DFT results

r²SCAN+rVV10 run on a single Sb adatom on graphene finished: distance to the nearest C atom (at the easiest hop's saddle) = 3.69 Å, height above the clean surface's outermost atom (at the easiest hop's saddle) = 3.62 Å, Bader charge (at the easiest hop's saddle) = 0.02 e, magnitude of its Hirshfeld spin moment (at the easiest hop's saddle) = 2.86 μB
ωB97M-V//r²SCAN+rVV10 run on otherwise uncovered (10-10) surface of GaN, reaction GaCl3(g) + NH2* → NH(GaCl2)* + HCl(g) (exchange with a surface group; the two bonds swap partners) at a surface Ga atom, N-H at a neighbouring site, 1.32 nm² periodic surface cell (remark: not checked against measurements; other bonds change too; the saddle covers only part of the step) finished: overall barrier (largest rise from any state to a later one, desorption included) = 3.28 eV
r2SCAN run on S transport along the coincidence interface of Ru(0001) with TiN(111), Ti-terminated, 16:13 surface unit cells, twist angle 13.9°, in-plane strain in TiN of 0.3% and 0.3% (remark: this method missed its lab check; an idealized interface) finished: segregation energy from its most stable site in bulk Ru (negative if bound) = -1.88 eV
r²SCAN+rVV10//rev-vdW-DF2 run on SiH(CH3)3(ads) on Si-precovered Mo(110) with an Si areal density of 10.7 × 10^14 cm⁻², lateral cell area: 1.12 nm² (remark: the same calculation in rev-vdW-DF2 missed its lab check on clean surfaces) finished: adsorption energy (negative if bound) = -0.48 eV
HSE06 run on missing O atom near the interface of a HfSiO4 film on Si(001), 7.1 Å into the amorphous HfSiO4 from interface 1, the upper (001) face of Si against HfSiO4, total charge 0, reaction: the O vacancy + H2 → 2 H on its cations (remark: one path at one site in one model; not checked against measurements) finished: energy of the initial state relative to the neutral site alone and H2 in the gas = -0.16 eV, energy of the transition state relative to the neutral site alone and H2 in the gas = 0.52 eV, energy of the final state relative to the neutral site alone and H2 in the gas = -0.63 eV
PBEsol on r²SCAN geometries run on ZrN [Fm-3m], Ir interstitial migration (remark: not checked against measurements) finished: migration barrier (in all three dimensions) = 0.88 eV, solution energy at the highest saddle (against bulk Ir) = 9.83 eV, energy of the true interstitial above the lowest form, where it takes a host atom's site = 0.69 eV, migration barrier as a true interstitial, never resting on a host atom's site = 0.19 eV
HSE06 ΔSCF on r²SCAN+rVV10 geometries run on (101) surface of α-cristobalite SiO2 bearing 2.4 trimethylsiloxy and 2.4 OH groups per square nanometer, C atom (in a molecule with no bond to the surface; bonded to N and 2 C; C-N 1.35 Å, C-C 1.40 to 1.41 Å) of intact adsorbed benzotriazole, coverage 0.61 × 10¹⁴ cm⁻² (remark: not checked against measurements; one of several forms of this termination) finished: core-level C 1s binding-energy shift (relative to C bonded to N and 2 C in gaseous benzotriazole, 1.36, 1.39 and 1.41 Å from its heavy neighbours) = -0.81 eV
ωB97M-V//ωB97X-D3(BJ) run on gas-phase dissociative ionization e⁻ + Hdmap → CH3CH(CH2)OH + NMe2⁺ (rearranged) + 2 e⁻, parent molecule: 1-dimethylamino-2-propanol finished: thermochemical threshold energy at 0 K = 9.19 eV
r²SCAN + one-dimensional multiphonon theory with HSE06 coupling run on zinc-blende SiGe [F-43m], substitutional Au impurity at the Si site, chemically ordered alloy, total spin moment of 2 μ_B in the +1 charge state and 1 μ_B in the 0 charge state (remark: the spin is unsure; a lower electronic state was found; such values missed their lab check badly, and real capture can be far faster) finished: direct multiphonon capture cross-section at 300 K (hole capture at charge 0) = 2.1e-14 cm²
BEEF-vdW on rescaled rev-vdW-DF2 geometries run on H substituting for one Si atom 4.2 Å beneath the Ru/Si-terminated (110) surface of CsCl-type RuSi, H against the vacancy wall, formation of the vacancy counted (remark: the same calculation in rev-vdW-DF2 missed its lab check on pure metals) finished: substitution energy (H taken from gaseous ½ H2, Si returned to solid Si) = 1.93 eV
r²SCAN+rVV10 run on antipolar orthorhombic (Pbca) HfO2 with La on 6.25% of the cation sites and compensating vacancies on 1.56% of the O sites, clamped to the polar phase's (001) plane at +1% biaxial strain, in its own lowest orientation, one quasi-random Hf30La2O63 cell (remark: not checked against measurements) finished: energy relative to the polar Pca21 film = -14.7 meV per formula unit
RPBE//rev-vdW-DF2 run on H2O* dissociation into OH* + H* on the Rh(211) surface at an acac coverage of 1.7 nm⁻², 1.78 nm² cell, acac: acetylacetonate finished: activation barrier from the adsorbed reactant = 1.08 eV, reverse activation barrier from the separately adsorbed products = 1.23 eV
ωB97X-D3(BJ) run on encounter complex for gas-phase conversion of TaH3Cl2 and BH3 into TaH4Cl and BH2Cl by ligand exchange, 2S+1 = 1 finished: H-B Mayer bond order (additional bond between the two reactants) = 0.61, total Hirshfeld charge on the first reactant's atoms = 0.05 e
harmonic transition-state theory on optB88-vdW//rev-vdW-DF2 run on elementary step *CH3C(CH3)NC(CH2)NCH(CH2)CH2 → *CH3C(CH2)NC(CH2)NCH(CH2)CH2 + *H on the Ni/Si-terminated (010) facet of NiSi in the cell setting with b < a < c (remark: the same calculation in rev-vdW-DF2 missed its lab check on barriers) finished: log10 of the forward rate constant in s⁻¹ (200 °C) = 8.8, log10 of the forward rate constant in s⁻¹ (300 °C) = 9.7, log10 of the forward rate constant in s⁻¹ (400 °C) = 10.4, log10 of the backward rate constant in s⁻¹ (300 °C, per site at unit coverages) = 2.0
optB88-vdW//rev-vdW-DF2 run on surface reaction NiCl2(ads) → NiCl(ads) + Cl(ads) on Al/Ni-terminated NiAl(110) with 22.4 Ni adatoms per nm², lateral cell area: 0.94 nm² (remark: the same calculation in rev-vdW-DF2 missed its lab check on clean surfaces' barriers; the saddle has no imaginary mode on a rigid slab; the surface itself rearranges; the program warned about an electronic state; the layer rearranges into a higher form than its reference, and a lower one may exist; the saddle is mainly another motion than the bond's breaking) finished: energy of the transition state relative to the gas-phase reactant = -3.82 eV, energy of the transition state less that on the clean surface, both relative to the gas = -0.95 eV
LDA on r²SCAN+rVV10 geometries run on a free-standing (010) film of 6 cation layers cut from polar orthorhombic (Pca21) ZrO2, polar axis c, 2×1 cell, bare, doped with 1 Ti for Zr per 54 Å² cell, dopants in the second cation layer (remark: the same calculation in r2SCAN+rVV10 missed its lab check) finished: segregation energy from the film's middle (negative if favorable) = -0.418 eV per Ti